First-principles data

* hydroxylated low-cristobalite SiO2(101) with 4.9 non-geminal silanols per nm², etch step (*NH)(*O)2SiF + H(g) → (*O)2SiHF + *NH• (H• breaking the Si-N back bond, from the Si side; NH in place of one of the site's O neighbours), 1.63 nm² cell: r2SCAN+rVV10 (remark: the saddle may be that of another motion) Bader charge of the reacting Si atom at the transition state 3.23 e, Bader charge of the reacting N atom at the transition state -1.21 e, Bader charge of the reacting H atom at the transition state -0.66 e